Calculated properties

formula	system	theory	Bader net atomic charge of the reacting W at the saddle point [e]	Bader net atomic charge of the reacting O at the saddle point [e]	Bader net atomic charge of the reacting Mo at the saddle point [e]	Bader net atomic charge of the reacting F at the saddle point [e]
bare W(110) slab	reaction [C2H5O]* + MoF6 → F* + [C2H5O]MoF5 at a full inhibitor layer of ethanol (bound by EtOH → C2H5O* + ½ H2; 6.7 per nm²), 1.48 nm² surface unit cell	r²SCAN+rVV10	0.29	-1.18	2.14	-0.70